Computed values

With DFT (PBEsol), we obtain for B7N3P3As in Imm2 (+2.4% uniaxial strain along [001], other dimensions held) an energy difference ΔE with respect to the unstrained lattice of 6.990 meV atom⁻¹ and a uniaxial stress (tension positive) of 10.26 GPa.
Calculations on Pd12AuSn3 in P4/mmm (-2% uniaxial strain along [001]) with r2SCAN meta-GGA yield a unit cell dimension a of 4.041 Å, a c-axis length of 15.60 Å, a mass per unit volume of 11.93 g cm⁻³, a mean nearest-neighbour distance of 2.791 Å, a minimum distance from Pd to its nearest neighbors of 2.766 Å and a largest Pd–ligand distance in the first coordination shell of 2.858 Å.
Calculations on ordered In0.75Al0.25Sb in Amm2 with r2SCAN+rVV10 (remark: doubtful: it includes the strain energy of another functional's geometry) yield a total energy with respect to the I-42m-ordered phase of 7.693 meV atom⁻¹.
With r2SCAN meta-GGA, we obtain for MnFe5Pd2 in Pmmm an electronic density of states near the Fermi level (within about 0.2 eV) of 0.614 states/eV per atom, a spin polarization ratio near the Fermi energy of -55.48 % and a maximum atom-resolved spin moment of 3.849 Bohr magnetons.